Simulation summary

lithium aluminum disulfide (LiAlS$_2$) in I$\bar{4}$2d by PET-OMAD-S (machine-learned potential) → shear modulus (VRH average) 21.50 GPa, Hill Young's modulus E$_H$ 55.79 GPa, elastic tensor component C$_{11}$ 66.05 GPa, elastic tensor component C$_{12}$ 29.23 GPa, elastic tensor component C$_{13}$ 39.82 GPa, elastic tensor component C$_{33}$ 64.24 GPa
Na$_3$Cl$_2$Br in P$\bar{6}$m2 by MACE-MPA-0 (machine-learned potential) → shear modulus (VRH average) 7.72 GPa, Hill Young's modulus E$_H$ 20.55 GPa, elastic tensor component C$_{11}$ 35.71 GPa, elastic tensor component C$_{12}$ 13.86 GPa, elastic tensor component C$_{13}$ 6.93 GPa, elastic tensor component C$_{33}$ 57.43 GPa
Al5InP3As3 in Cm by GFN1-xTB (tight binding) → shear modulus (VRH average) 28.69 GPa, Hill Young's modulus E$_H$ 75.14 GPa, maximum zone-centre phonon frequency ω$_{max}$ of the modelled cell 409.9 1/cm, energy of mixing ΔE$_{mix}$ (reference states: In$_2$PAs and Al$_2$PAs, both in space group Cm) -118.3 meV/atom, isotropic Poisson ratio (VRH) 0.309, Vickers hardness (empirical model) 4.332 GPa
Mg$_2$AlNbO$_6$ in R3 by GGA-PBE → shear modulus (VRH average) 84.09 GPa, Hill Young's modulus E$_H$ 214.8 GPa, elastic tensor component C$_{11}$ 315.3 GPa, elastic tensor component C$_{12}$ 130.0 GPa
YVSi$_2$ in Pmc2$_1$ by SevenNet-l3i5 (machine-learned potential) → shear modulus (VRH average) 42.12 GPa, Hill Young's modulus E$_H$ 110.8 GPa
D03 Fe$_3$Co by MEAM (force field) → shear modulus (VRH average) 79.83 GPa, Hill Young's modulus E$_H$ 210.8 GPa, alloy formation energy referenced to the Im$\bar{3}$m phases of iron and cobalt -30.72 meV/atom, isotropic Poisson ratio (VRH) 0.321, longitudinal wave speed c$_L$ in a polycrystal 6.114 km/s, transverse sound velocity v$_t$ of the polycrystalline aggregate 3.142 km/s
Ba5Sr3Zn4S12 in Pm by PET-MAD-S 1.6+D3(BJ) (machine-learned potential) → shear modulus (VRH average) 29.54 GPa, Hill Young's modulus E$_H$ 73.91 GPa, maximum zone-centre phonon frequency ω$_{max}$ of the modelled cell 334.5 1/cm, energy of mixing ΔE$_{mix}$ (reference states: Sr$_2$ZnS$_3$ and Ba$_2$ZnS$_3$, both in space group Pnma) 2.191 meV/atom, isotropic Poisson ratio (VRH) 0.251, longitudinal wave speed c$_L$ in a polycrystal 4.497 km/s
BiSbSeTe$_2$ in R3m by PET-OMat-S+D3(BJ) (machine-learned potential) → shear modulus (VRH average) 22.04 GPa, Hill Young's modulus E$_H$ 56.62 GPa, elastic tensor component C$_{11}$ 82.02 GPa, elastic tensor component C$_{12}$ 25.85 GPa, elastic tensor component C$_{13}$ 33.04 GPa, elastic tensor component C$_{33}$ 52.44 GPa
Ga3Al3As2Sb4 in Cm by PET-MAD-S 1.6 (machine-learned potential) → shear modulus (VRH average) 30.90 GPa, Hill Young's modulus E$_H$ 77.91 GPa
scandium aluminate (ScAlO$_3$) in R3c by MACE-MPA-0 (machine-learned potential) → shear modulus (VRH average) 102.8 GPa, Hill Young's modulus E$_H$ 259.0 GPa, elastic tensor component C$_{11}$ 367.7 GPa, elastic tensor component C$_{12}$ 159.9 GPa, elastic tensor component C$_{13}$ 91.54 GPa, elastic tensor component C$_{33}$ 249.0 GPa; vs observed: ScAlO3 (perovskite, Pnma): shear modulus 140 GPa (isotropic aggregate value)
Mg3Zn2HgO6 in C2 by MACE-MPA-0 (machine-learned potential) → shear modulus (VRH average) 35.79 GPa, Hill Young's modulus E$_H$ 96.19 GPa, maximum zone-centre phonon frequency ω$_{max}$ of the modelled cell 505.5 1/cm, energy of mixing ΔE$_{mix}$ (reference states: MgZnO$_2$ and MgHgO$_2$, both in space group P$\bar{4}$m2) 4.377 meV/atom
La4N3H3 in P2/m by PET-MAD-S 1.6 (machine-learned potential) → shear modulus (VRH average) 32.10 GPa, Hill Young's modulus E$_H$ 84.12 GPa, maximum zone-centre phonon frequency ω$_{max}$ of the modelled cell 957.4 1/cm